Computed values

AgPd₂Te₄ in #141, Cl substituting for Te, 1 in 16 by DFT (r2SCAN) -> DOS within ~0.4 eV of E_F 0.528 states/eV per atom
S₂Sn in #227 by DFT (PBEsol) -> E_form -0.43 eV/atom [measured: S2Sn (P-3m1): formation enthalpy = -153.6 kJ/mol, or -0.5307 eV/atom (298 K)]
Cu₄MgZr in #216, neutral Mg vacancy, 24-atom cell, from the pure elements by GAM -> E_f 3.04 eV
(110)-oriented BK₃P₂ surface in #15, 18.5 Å film by hybrid DFT (HSE06) -> electron affinity (EA) 1.21 eV
MnFeTi3O8 in Cm by SOGGA (remark: not the ground state; doubtful: it includes the strain energy of another functional's geometry) -> ΔE_mix vs. C2/m Fe₂Ti₃O₈ and C2/m Mn₂Ti₃O₈ 18.17 meV/atom
IrPtZnZr in #119 by MGGAC -> DOS within ~0.2 eV of E_F 0.300 states/eV per atom, ⟨v_F⟩ 7.578 10⁵ m/s
AlBaGaTe₄ in #125 by DFT-LDA -> average electron effective mass 0.28 m_0
(110)-oriented AlC₂Hf surface in #123, 6.8 Å film by optB88-vdW (remark: doubtful: it includes the strain energy of another functional's geometry) -> surface energy γ 1.60 J m-2
V2Ru in P-3m1, (0001) surface, 13.3 Å film by r2SCAN+D3(BJ) -> surface energy γ 3.52 J m-2
(112̄0)-oriented BaPtSr surface in #156, 8.8 Å film by hybrid DFT (HSE06) -> electron work function 2.57 eV
(010)-oriented Co₅Ga₆Ni surface in #65, 12.0 Å film by WC -> electron work function 4.73 eV
(100)-oriented Mo₄NbTa₂W₂ surface in #12, 19.3 Å film by vdW-DF-cx (remark: doubtful: it includes the strain energy of another functional's geometry) -> surface energy γ 3.82 J m-2
(010)-oriented ordered Ta₀.₆Nb₀.₄C surface in #71, 6.7 Å film by DFT (r2SCAN) -> surface energy γ 1.63 J m-2
AlAs₄BGa₂ in #8 by hybrid DFT (HSE06) -> volume per atom 20.4 Å³/atom
MgNi₂Te₃ in #182 by MACE-MPA-0 (machine-learned potential) -> Debye temperature derived from elastic moduli 208.1 K
Sr2PdAg in P4/mmm, (110) surface, 7.9 Å film by hybrid DFT (HSE06) (remark: doubtful) -> DOS within ~0.2 eV of E_F 0.389 states/eV per atom